First-principles data

According to SevenNet-l3i5 (machine-learned potential), Sr2NiO4 (space group Fd-3m) has an incompressibility of 92 GPa.
According to DFT (PBEsol), SrFeCr₂O₈ (space group P3̄m1) has a formation energy from the elements of -2.00 eV atom⁻¹.
According to r2SCAN meta-GGA, V₂Ni (space group I4/mcm) has a V/N of 12.6 Å^3/atom.
According to rev-vdW-DF2, W2VS4Te2 (space group P3m1) has a magnetic moment per atom of 0.10 Bohr magnetons per atom.
According to HSE06+D3(BJ), HfO₃ (space group Cmcm) (-0.5% (010) biaxial strain) has a calculated direct band gap of 5.534 eV and a median of the energy distribution of optical transitions of 12.01 eV.
According to PBEsol+DMFT, Ni₅GaP (space group P4/mmm) (-1% (100) biaxial strain) has a long-time d-shell moment in the paramagnet (maximum over sites) of 0.035 Bohr magnetons, a largest instantaneous d-electron local moment of 0.991 Bohr magnetons and a quasiparticle mass enhancement 1/Z of 1.321.
At the N12 level, Ca₂ZnSb₂ (space group C2/m) (+1% (010) biaxial strain) shows a N(E) within ~0.2 eV of EF of 0.206 states/eV per atom.
At the r2SCAN+D3(BJ) level, C₆H₈B₂Te₄ (space group P1̄) (external pressure of 1 GPa) shows a me* of 1.16 m0.
At the HSE06 hybrid DFT level, Ba₄SnBr₁₀ (space group I4/m) shows a V/N of 37.0 Å^3/atom.
At the r2SCAN meta-GGA level, Mn₃Sn (space group Pm3̄m) (remark: not the ground state) shows a N(E) within ~0.2 eV of EF of 1.086 states/eV per atom, a Fermi velocity averaged over the Fermi surface of 3.265 10⁵ m/s, a spin polarization near the Fermi level of -65.40 %, a VRH shear modulus G of 42.31 GPa, a polycrystalline Young's modulus (Hill) of 102.9 GPa and an elastic stiffness coefficient c11 of 95.16 GPa.
At the DFT-LDA level, Mg6MnO8 (space group Fm-3m) (remark: doubtful: it includes the strain energy of another functional's geometry) shows a formation energy from the elements of -2.92 eV atom⁻¹.
At the DFT (PBEsol) level, Fe₄CoNi₃B₄ (space group Amm2) shows a V/N of 8.6 Å^3/atom.
At the r2SCAN meta-GGA level, HgMoIr₂ (space group P4/mmm) shows a N(E) within ~0.2 eV of EF of 0.515 states/eV per atom and a Fermi velocity averaged over the Fermi surface of 6.462 10⁵ m/s.
According to SCAN+rVV10, Ta₂Cr₃C₂N₃ (space group P3m1) (-1.5% (0001) biaxial strain) has a N(E) within ~0.2 eV of EF of 0.223 states/eV per atom, a total energy per atom referenced to zero strain of 10.34 meV/atom and a mean in-plane stress σ∥ (positive = tensile) of -11.85 GPa.
At the r2SCAN meta-GGA level, Al₃Te₄ (space group C2/m) shows an average distance from the Al site to its 6 nearest neighbors of 2.854 angstrom.
At the vdW-DF-cx level, SnMoSe₄ (space group Cm) shows a N(E) within ~0.2 eV of EF of 0.456 states/eV per atom.